- Rh (Fm-3m), randomly placed Re atoms on Rh sites, 2.9 per 100 lattice sites: r2SCAN on PBEsol geometries rough share of the projected density of states at the Fermi level (on Rh) 98 %, rough share of the projected density of states at the Fermi level (on Re) 2 %